Simulation summary

AcAg2BSe2S2 (C2, no. 5)
functional: AM05
remark: doubtful: it includes the strain energy of another functional's geometry
excess enthalpy over a mechanical mixture of I222 AcAg2BS4 and I222 AcAg2BSe4: 4.140 meV per atom